Simulation summary

NiGa2GeO6 (space group C2/c)
functional: HSE06 hybrid DFT
calculated bandgap energy: 3.58 eV

K2Li2UTe4 (space group C2/m)
functional: r²SCAN+rVV10
energy separation to the next valence band of the same spin: 0.05 eV